HgZn₃S₃Te (R3m, no. 160) was studied in HSE06, where its E_form equals -0.7 eV/atom. Within r²SCAN, TiPdNiSi (F-43m) is found to have an E_form of -0.6 eV/atom. Within r2SCAN+rVV10, Ce2Co2Si3Ge3 (C2) is found to have an E_form of -0.6 eV/atom. Within PBEsol, Ag₂CdVS₂Te₂ (Fmm2, no. 42) is found to have an E_form of -0.3 eV/atom. infinite-layer CaCuO₂ was studied in vdW-DF2, where its E_form equals -2.2 eV/atom. SrRh2B2 (Fddd) was studied in LAK (remark: doubtful: it includes the strain energy of another functional's geometry), where its E_form equals -0.6 eV/atom. Within LDA, YMn₂GeSi (I4mm, no. 107) (remark: doubtful: it includes the strain energy of another functional's geometry) is found to have an E_form of -0.6 eV/atom. Ta₂Os (P-3m1, no. 164) was studied in PBEsol, where its E_form equals -0.3 eV/atom. Within MACE-MPA-0 (machine-learned potential), LiYAuIn (F-43m, no. 216) is found to have an E_form of -0.6 eV/atom. TaCu₃ (Fm-3m, no. 225) was studied in PET-MAD-S 1.6 (machine-learned potential), where its E_form equals 0.1 eV/atom. Zr₃ZnC (Pm-3m, no. 221) was studied in r²SCAN, where its E_form equals -0.5 eV/atom. Within HSE06, LaY2Si6 (R-3m) (remark: doubtful: it includes the strain energy of another functional's geometry) is found to have an E_form of -0.6 eV/atom.